Computed values

Crystal  Symmetry  Case  Functional  Remark  Result
In₃AuSb₄  I4̄2m, tetragonal  -  vdW-DF  without LO-TO splitting  maximum zone-center phonon frequency (no LO-TO splitting) 151 cm^-1
BaPdAu₂  R3̄m, rhombohedral  -  BEEF-vdW  -  cell volume per atom 26.8 Å³ per atom
W₂Mo₂S₇Se  P3m1, trigonal  biaxial ε∥ = +1.5%, (0001) plane  HSE06+D3(BJ)  -  computed lowest direct bandgap 1.623 eV; E_strain 7.612 meV atom⁻¹; average in-plane stress (tensile positive) 4.679 GPa
YZr₃  P4/mmm, tetragonal  -  DFT-HSE06  -  heat of formation 0.12 eV/atom
NiCo₂Ge₂  P3m1, trigonal  -  DFT-HSE06  -  bulk modulus 191 GPa
TaNb2VC4  P3m1  -  PET-OMat-S (machine-learned potential)  -  heat of formation -0.14 eV/atom
TiZnAl  P6̄m2, hexagonal  in the unit cell of TiZnGa  optPBE-vdW  without LO-TO splitting  maximum zone-center phonon frequency (no LO-TO splitting) 354 cm^-1
RhCu₃  P6̄m2, hexagonal  -  MACE-MPA-0 (machine-learned potential)  -  cell volume per atom 12.8 Å³ per atom
ZrTi2Ni3Si3  P3m1  +3% biaxial strain in the (0001) plane  QSGW  -  computed lowest direct bandgap 1.289 eV
GaAl3PN3  Pm  -  DFT-r2SCAN  -  bulk modulus 161 GPa
Ag₂CuZn  P4mm, tetragonal  -  PET-MAD-S 1.6 (machine-learned potential)  without LO-TO splitting  maximum zone-center phonon frequency (no LO-TO splitting) 190 cm^-1
Ru₂NiAl₃  P3̄m1, trigonal  biaxial ε∥ = +1.5%, (0001) plane  DFT-PBEsol  -  cell volume per atom 12.9 Å³ per atom